Within GFN1-xTB (tight binding), InGaN2 (P3m1) (-3% uniaxial strain along [1-100]) is found to have a mean atomic volume of 14.8 Å3/atom.

TiWVC2 (R3m) was studied in DFT-r2SCAN, where its mean atomic volume equals 11.1 Å3/atom.

Within MACE-MPA-0 (machine-learned potential), Re₃Si (rhenium silicide) (Pm3̄n, #223) is found to have a mean atomic volume of 14.2 Å3/atom.

SnPbZrNbO₆ (Imm2, #44) ([100] axis strained uniaxially by +3%) was studied in DFT-PBEsol, where its mean atomic volume equals 13.9 Å3/atom.